The (110) surface of VN in F-43m (4.6 Å film) was studied in LDA, where its E_surf equals 2.0 J m⁻².